Computed values

crystal	system	theory	remark	greatest depth of the Ar (below the host's highest atom, negative above it) [Å]	closest approach of the projectile to any Mg atom [Å]	closest approach of the projectile to any O atom [Å]
clean (100) surface of MgO	one impact of a neutral 35 eV Ar atom, 0° incidence, targeted 0.1 Å from the highest atom, which is O, passing 0.09 Å from O level with the top and 0.10 Å from Mg 2.1 Å under the top, 0 K slab	r2SCAN molecular dynamics	one trajectory, not a mean	-0.38	2.14	1.51